{"formula": "BST50", "sg": "P4/mmm", "xc": "GGA-PBE", "remark": "doubtful: it includes the strain energy of another functional's geometry", "formation energy [eV per atom]": -3.34}
{"formula": "Nb3Hf2C5", "sg": "R-3m", "xc": "MACE-MPA-0 (machine-learned potential)", "bulk modulus [GPa]": 308}